First-principles data

We ran HSE06 on the (11-20) surface of Pb5STe4 (R-3m) (4.5 Å film) and found that its ionization potential (IP) is 5.05 eV. When substitutional Nb on the Si site in beta-cristobalite SiO2 (I-42d) (1/16 substitution) is calculated with r2SCAN (remark: doubtful: two programs disagree under PBEsol), the maximum spin magnetic moment on a single atom is 0.534 Bohr magnetons.